Task: estimate the DFT-PBEsol result for HfZrO4 (P21).
Answer: formation energy -3.56 eV per atom

Task: estimate the CHGNet 0.3.0 (machine-learned potential) result for TaNb3Co8 (R3m, #160).
Answer: volume 12.8 Å³ per atom

Task: estimate the DFT (r2SCAN) result for Sr2HgH6 (I4/mmm).
Answer: density of states within about 0.2 eV of the Fermi level 0.013 states/eV per atom

Q: What does DFT (LDA) give for B2 TiFe (+2.4% biaxial strain in the (001) plane) (remark: doubtful)?
A: The density of states within about 0.2 eV of the Fermi level is 0.356 states/eV per atom.

Q: What does SevenNet-l3i5 (machine-learned potential) give for Co3Cu3Sn2 (Amm2, #38) (-3% biaxial strain in the (001) plane)?
A: The energy relative to the unstrained cell is 12.96 meV/atom and the mean in-plane stress, positive in tension is -5.007 GPa.

Task: estimate the MACE-MPA-0 (machine-learned potential) result for Au2In (P6_3/mmc, #194) (at 10 GPa).
Answer: volume 18.2 Å³ per atom

Task: estimate the DFT-PBEsol result for MgNiF4 (Cmmm).
Answer: formation energy -2.60 eV per atom

Task: estimate the SevenNet-0 (machine-learned potential) result for Ba3Y2O5F2 (I4/mmm, #139).
Answer: shear modulus (Hill average) 37.18 GPa, Young's modulus (Hill average) 97.37 GPa, elastic constant C11 147.7 GPa, elastic constant C12 70.19 GPa, elastic constant C13 52.29 GPa and elastic constant C33 127.0 GPa

Task: estimate the optB86b-vdW result for IrAl (P3m1, #156).
Answer: density of states within about 0.2 eV of the Fermi level 0.519 states/eV per atom

Q: What does DFT-PBE give for BaZn2CTe (P3m1, #156) (on the lattice of BaCd2CTe)?
A: The elastic constant C11 is -55.74 GPa, the elastic constant C12 is 102.3 GPa, the elastic constant C13 is 8.07 GPa, the elastic constant C33 is 50.94 GPa and the elastic constant C44 is 11.53 GPa.

Task: estimate the DFT-PBEsol result for a nanosheet of BiAsSe2Te (remark: doubtful).
Answer: electron affinity 4.64 eV

Task: estimate the r2SCAN+D3(BJ) result for Hf4S2Se3Te3 (P3m1, #156) (remark: doubtful).
Answer: density of states within about 0.4 eV of the Fermi level 0.136 states/eV per atom

Task: estimate the DFT-PBEsol result for TaNbO5 (Pm, #6) (+3% biaxial strain in the (001) plane, other dimensions held).
Answer: mean distance to the nearest neighbour 1.964 Å, shortest distance from Ta to its first shell of neighbours 1.955 Å and longest distance from Ta to its first shell of neighbours 2.148 Å

Q: What does DFT-PBE give for cubic perovskite SrCoO3 (-3% biaxial strain in the (001) plane, other dimensions held)?
A: The calculated band gap is 0.00 eV.

Q: What does DFT-PBE give for InAlO3 (Pm-3m, #221) (on the lattice of YAlO3)?
A: The mean distance to the nearest neighbour is 2.010 Å and the mean distance from the In site to its 12 nearest neighbours is 2.625 Å.

Q: What does DFT (r2SCAN) give for Sn2SeTe (P4/mmm, #123) (at 1.5 GPa)?
A: The lattice constant a is 4.347 Å, the lattice constant c is 6.148 Å, the density is 6.345 g/cm³, the mean distance to the nearest neighbour is 3.074 Å and the mean distance from the Sn site to its 6 nearest neighbours is 3.074 Å.